First-principles data

[PET-OMAD-S (machine-learned potential)] monoclinic HfTaNb4N6 (No. 6), -2.4% uniaxial strain along [010]: strain energy per atom = 7.751 meV per atom, applied uniaxial stress (σ > 0 for tension) = -10.12 GPa
[HSE06@PBE] ZrSSe, 2D sheet: E_vac − E_VBM = 6.3 eV
[GGA-PBEsol] tetragonal SrMg2PAs (No. 99): ΔE_f = -0.8 eV per atom
[GGA-PBE] BaSrIn2O5 (Cc) (remark: without LO-TO splitting): highest phonon wavenumber at q = 0 (without LO–TO splitting) = 617 1/cm